DFT results

Crystal & Case & Theory & D(E) averaged from about 0.2 eV below to about 0.2 eV above EF [states/eV per atom] & DOS spin polarization near EF [%] & Largest local magnetic moment (spin contribution) [μ_B] \\
\hline
Ni2Zn2Ge & (10-10) slab, film thickness ~14 Å, plane indexed on the ordered lattice, Co replacing the outermost Ni atoms & DFT (r2SCAN) & 0.439 & -5.55 & 1.289 \\